Computed values

Task: estimate the MACE-MPA-0 (machine-learned potential) result for CsCrTe2 (R3m) (remark: without LO-TO splitting).
Answer: highest phonon wavenumber at q = 0 (without LO–TO splitting) 199 cm^-1

Task: estimate the r²SCAN result for Hf3ZrO8 (Amm2) (+3% biaxial strain in (001), no Poisson relaxation) (remark: without LO-TO splitting).
Answer: highest phonon wavenumber at q = 0 (without LO–TO splitting) 649 cm^-1

Q: What does PET-OMAD-S+D3(BJ) (machine-learned potential) give for KSrP (P4/nmm) (remark: without LO-TO splitting)?
A: The highest phonon wavenumber at q = 0 (without LO–TO splitting) is 231 cm^-1.

Q: What does PET-OMAD-S+D3(BJ) (machine-learned potential) give for ScSiTe3 (P-31m) (remark: without LO-TO splitting)?
A: The highest phonon wavenumber at q = 0 (without LO–TO splitting) is 504 cm^-1.

Task: estimate the MACE-MPA-0 (machine-learned potential) result for Au7Pd2In2 (Immm) (remark: without LO-TO splitting).
Answer: highest phonon wavenumber at q = 0 (without LO–TO splitting) 141 cm^-1

Task: estimate the MACE-MPA-0 (machine-learned potential) result for FePt3Pd12 (P4/mmm) (remark: without LO-TO splitting).
Answer: highest phonon wavenumber at q = 0 (without LO–TO splitting) 209 cm^-1

Q: What does SevenNet-l3i5 (machine-learned potential) give for FePd2Rh (I-4m2) (remark: without LO-TO splitting)?
A: The highest phonon wavenumber at q = 0 (without LO–TO splitting) is 204 cm^-1.

Q: What does rVV10 give for C6H3F3 (C2/c) (at 3 GPa) (remark: without LO-TO splitting)?
A: The highest phonon wavenumber at q = 0 (without LO–TO splitting) is 3202 cm^-1.